Formula, System, Method, Remark, Result
"thermal ALD of CoSi on Co/Si-terminated CoSi(100) from Co(acac)2, then SiHCl3, then H2", "doses: 10 Pa for 2 s then 100 Pa for 10 s then 100 Pa for 10 s, with 5 s purges, acac: acetylacetonate", a mean-field microkinetic model on rev-vdW-DF2 (worse than guessing on published processes), "this model missed its lab check; growth from the precursor alone may be false; the model has no sink for the precursor's carbon, so any that stays limits growth; some by-products' volatility is assumed; by-products leave only because the model's crowding weakens their binding; self-limited growth, with solid SiC favoured", net Co gain per ALD cycle at a substrate temperature of 300 °C 0.69 atoms/nm²; net Si gain per ALD cycle at a substrate temperature of 300 °C 0.69 atoms/nm²
"thermal ALD of CoSi2 on Si-terminated CoSi2(111) from Co(tmeda)Cl2, then Si2Cl6, then H2", "doses: 10 Pa for 2 s then 100 Pa for 10 s then 100 Pa for 10 s, with 5 s purges, tmeda: tetramethylethylenediamine", a mean-field microkinetic model on r²SCAN+rVV10//rev-vdW-DF2 (worse than guessing on published processes), "this model missed its lab check; growth from the precursor alone may be false; the precursor already loosens a ligand as it lands; the model has no sink for the precursor's carbon, so any that stays limits growth; some by-products' volatility is assumed; saturation is unsure, as dense layers rebuild the surface; self-limited growth, off the film's composition", net Co gain per ALD cycle at a substrate temperature of 300 °C 3.8 atoms/nm²; net Si gain per ALD cycle at a substrate temperature of 300 °C 0.016 atoms/nm²; net Co gain per ALD cycle at a substrate temperature of 400 °C 4.0 atoms/nm²; net Si gain per ALD cycle at a substrate temperature of 400 °C 0.054 atoms/nm²